DFT results

| formula | method | new Ni–F bond length in the first product [Å] | Ni-F Mayer BO (bond formed, product 1) | Ni Hirshfeld charge (first product) [e] | Si-C distance (new bond, second product) [Å] | Mayer bond order of the new Si-C bond in the second product | net charge on Si in the second product from Hirshfeld population analysis [e] |
|---|---|---|---|---|---|---|---|
| gas-phase ligand exchange Ni(CH2CHCH2)Cp + SiF4 → NiCpF + SiF3CH2CHCH2 | ωB97X-D3(BJ) | 1.76 | 0.82 | 0.34 | 1.84 | 1.10 | 0.58 |